{"formula": "substrate-free alpha-Ga2O3 film (R-3c corundum) with (0001) orientation and 5 layers of cations", "case": "indices in the a, b, c = 5.0, 5.0, 13.4 Å setting, adsorbate-free", "xc": "r2SCAN+rVV10", "remark": "not checked against measurements", "surface stress component parallel to the 4.99 Å lattice vector (positive = tensile) [N/m]": -2.93, "diagonal component of the surface stress tensor perpendicular to the 4.99 Å lattice vector (tension taken as positive) [N/m]": -2.92, "magnitude of the surface shear stress along the 4.99 Å cell edge [N/m]": 0.00}